Calculations on Cd on Te's site in zinc-blende CdTe [F-43m] (charge 0, atom: Cd with 4 Cd at 2.83 to 2.90 Å, part of the defect) with PBEsol ΔSCF on r2SCAN geometries (remark: such values missed their lab check, which had only other elements) yield a Cd 3d core-level shift (CLS) referenced to the ideal bulk crystal of 0.10 eV.